the reactant complex of the gas-phase reaction MoOF4 + B(OH)(OSiH3)2 → MoO(OB(OSiH3)2)F3 + HF, singlet; second reactant: a molecular model of boron's hydroxyl; surface modeled: silica
functional: ωB97M-V//ωB97X-D3(BJ)
remark: not checked against measurements
enthalpy minus the summed enthalpies of the isolated reactants, all at 298 K: -59.4 kJ mol⁻¹

the reactant complex of the gas-phase insertion TaBr5 + SiH2 → Ta(SiH2Br)Br4, singlet
functional: r²SCAN-D4//ωB97X-D3(BJ)
remark: not checked against measurements
enthalpy minus the summed enthalpies of the isolated reactants, all at 298 K: -126.8 kJ mol⁻¹